DFT results

Compound, Symmetry, Functional, Formation enthalpy [eV atom⁻¹]
ScLi, C2/m, PBEsol, 0.22
VInSe4, Pmn21, PBE+D3(BJ), -0.41